Computed values

amorphous SiO2 with 4.1 OH per nm², etch step (*O)SiF3 + HF(g) + MeOH(g) → *OH + CH3OH(g) + SiF4(g) (HF breaking the last Si-O back bond, with MeOH as the proton's relay; once the site has reacted with 2 HF), at the Si that starts bonded to F at 1.56, F at 1.57, F at 1.57 and O at 1.60 Å, whose 1.60 Å bond breaks, 1.45 nm² cell by HSE06-D3(BJ)//r2SCAN+rVV10 with a CCSD(T) cluster correction (remark: r2SCAN+rVV10 missed its lab check on barriers; a higher saddle may lie on the way; a lower path may exist; one patch of a glass that a learned potential made; one site of one small amorphous model; the saddle covers only a later part of the step; the saddle covers only part of the step; the surface is metastable, as it has a lower form) → reverse barrier (from an intermediate) 0.64 eV